When a (010)-oriented surface of monoclinic NbFeSr₂O₆ in P2₁/c, No. 14 (film 8.3 angstroms in thickness) is calculated with GGA-PBEsol (remark: not the ground state), the magnetic moment is 0.37 μB per atom.
We ran EV93 on monoclinic Al₃W in C2/m, No. 12 and found that its density of states within about 0.4 eV of the Fermi level is 0.178 states/eV per atom.
When trigonal Ga₄In₂P₃Sb₃ in P3m1, No. 156 is calculated with MACE-MPA-0+D3(BJ) (machine-learned potential), the shear modulus (Hill average) is 23.77 GPa, the Young's modulus (Hill average) is 62.76 GPa, the elastic constant C11 is 91.55 GPa, the elastic constant C12 is 40.40 GPa, the elastic constant C13 is 37.06 GPa and the elastic constant C33 is 112.3 GPa.
We ran r²SCAN on a (0001) film of Rh (about 13 Å thick) and found that its work function is 5.09 eV.
We ran HSE on a slab cut parallel to the (100) plane of BiMgS₂Br (~13 Å thick, indexed on the ordered crystal's axes) and found that its computed smallest direct gap is 2.072 eV.
When tetragonal PtLa₂N₂ in I4/mmm, No. 139 is calculated with HSE (remark: doubtful: it includes the strain energy of another functional's geometry), the formation energy is -1.34 eV per atom.
When a neutral Ba vacancy (7-fold site) in Ba2AgCu in P-1 (32-atom cell, from the pure elements) is calculated with r²SCAN+SOC (remark: doubtful: it includes the strain energy of another functional's geometry), the formation energy is 1.62 eV.
When a neutral indium monovacancy in trigonal Ga₃InSe₂S₂ in P3̄m1, No. 164 (48-atom host supercell, chemical potentials taken from the elemental phases) is calculated with PET-OMat-S (machine-learned potential) (remark: doubtful: it includes the strain energy of another functional's geometry), the formation energy is 2.32 eV.
We ran r²SCAN+SOC on the (110) surface of VRh3Ga2 in P4/mmm (4.0 Å film) and found that its work function is 4.65 eV.
We ran rVV10 on monoclinic Pt₃VS₃Se₅ in Cm, No. 8 and found that its formation energy is -0.43 eV per atom.
We ran HSE on orthorhombic NiCo₂AgF₈ in Cmmm, No. 65 (remark: not the ground state) and found that its magnetic moment is 0.75 μB per atom.
When a (100)-oriented surface of orthorhombic InMg₂Ba₆ in Fmmm, No. 69 (film 9.1 angstroms in thickness) is calculated with HSE, the work function is 2.53 eV.
We ran SevenNet-0 (machine-learned potential) on C substituting for O (next to 4 Gd) in Gd2Sn2O7 in Fd-3m (1 in 28) and found that its substitution energy is 8.16 eV.
We ran GGA-PBEsol on Sn5STe4 in R-3m and found that its shear modulus (Hill average) is 29.37 GPa, its Young's modulus (Hill average) is 73.50 GPa, its elastic constant C11 is 87.03 GPa, its elastic constant C12 is 24.50 GPa, its elastic constant C13 is 37.81 GPa and its elastic constant C33 is 68.98 GPa.
When orthorhombic CoFe₂Mn₂ in Fmmm, No. 69 is calculated with SOGGA, the density of states within about 0.2 eV of the Fermi level is 1.506 states/eV per atom, the spin polarisation near the Fermi level is 21.23 % and the largest spin moment on one atom is 1.964 μB.
When an isolated sheet of monoclinic Sn₄ZrS₁₀ in C2/m, No. 12 (1 layer thick) is calculated with r²SCAN+D3(BJ)-ATM, the ionization energy is 6.97 eV.
When a (010)-oriented surface of monoclinic Sc₆AsS₅ in C2/m, No. 12 (film 5.5 angstroms in thickness) is calculated with GGA-PBEsol, the work function is 2.90 eV.
When the (11-20) surface of alpha-Fe2O3 in R-3c (7.0 Å film) is calculated with GGA-PBEsol (remark: doubtful), the work function is 5.48 eV. In experiments on Fe2O3 (R-3c), the work function is 5.4 eV.
We ran HSE on a (010)-oriented surface of orthorhombic ZnMgS₂ in Pnma, No. 62 (film 9.1 angstroms in thickness) and found that its mean distance to the nearest neighbour is 2.319 Å, its distance between the film's outermost nuclei is 7.795 Å and its shortest distance between two atoms is 2.209 Å.
When the (100) surface of NbVO5 in P4/nmm (10.2 Å film) is calculated with GGA-PBEsol, the surface energy is 0.73 J/m².
We ran GGA-PBEsol on a (110)-oriented surface of cubic InPdPtZr in F4̄3m, No. 216 (film 4.6 angstroms in thickness) and found that its density of states within about 0.2 eV of the Fermi level is 0.873 states/eV per atom.
We ran GGA-PBEsol on a (010)-oriented surface of orthorhombic MgSrH₄ in Cmc2₁, No. 36 (film 13.3 angstroms in thickness) and found that its ionization energy is 4.77 eV.
When an isolated sheet of rhombohedral SnAs in R3m, No. 160 (2 ML) is calculated with rVV10, the ionization energy is 4.96 eV.
We ran r²SCAN on a nickel-on-cobalt substitution (site 1 of 3) in monoclinic Co₃U in C2/m, No. 12 (1 of 27 replaced) and found that its density of states within about 0.4 eV of the Fermi level is 1.453 states/eV per atom.